An O atom (bonded to 1 In and 3 Zn; 2.89 Å from the defect) at interstitial H (charge -1; as H on metal; nearest metals Zn at 1.7 Å, Zn at 1.7 Å, Ga at 2.8 Å, Zn at 3.4 Å and Ga at 3.5 Å) in amorphous InGaZnO4 was studied in LAK on r2SCAN geometries (remark: such values missed their lab check; a learned potential made the glass; usually not the lowest form at this charge; includes a lasting rearrangement of the glass), where its ¹⁷O C_Q equals -2.21 MHz.